First-principles data

NaMg2Ta3Re2 in No. 123 by r²SCAN => weighted surface energy of the Wulff shape 0.77 J/m², dominant facet family's share of the equilibrium crystal shape (ECS) area 71 %, Wulff shape flatness 4.59, elongation of the Wulff polyhedron 1, sphericity of the equilibrium crystal shape 0.64, formation energy at a particle size of 5 nm 0.210 eV/atom
W3MoS8 in P-6m2, (0001) surface by r²SCAN+rVV10 => electron affinity χ from a semilocal functional 4.31 eV, E_vac − E_VBM (semilocal DFT) 5.13 eV
(110)-oriented Nb3V7O20 surface in No. 1 by r²SCAN => specific surface energy 0.83 J/m²
(011)-oriented BaLaNiPaO6 surface in No. 7 by r²SCAN+U (remark: may be polar) => specific surface energy 1.22 J/m²
CsAs2S3 in No. 44 by r²SCAN+rVV10 => heat of formation -0.58 eV/atom
V3Ni13Zn2 in No. 65 by r²SCAN => cell volume per atom 11.0 Å^3/atom
PdPt3Pb4 in No. 164 by r²SCAN => shear elastic modulus 32 GPa, elastic modulus (E) 87 GPa
Na2Zn7Sn2As8 in No. 6 by r²SCAN+rVV10 => cell volume per atom 22.2 Å^3/atom
Cs4InGa3Se8 in Cc by the study of doping limits (r²SCAN, against HSE06's band edges) => n-type doping limit (E_CBM − EF) 0.01 eV
Cs2CaCl4 in No. 139 by HSEsol => calculated direct band gap 6.52 eV, mass per unit volume 3.07 g/cc, E_hull (compound itself excluded from the hull) 0 meV per atom
Ce7BiO16 in No. 225 by r²SCAN => shear elastic modulus 75 GPa, elastic modulus (E) 198 GPa
SiBAsO6 in No. 1 by r²SCAN+rVV10 => mass per unit volume 3.60 g/cc, E_hull (compound itself excluded from the hull) 44 meV per atom, cohesive energy 5.65 eV/atom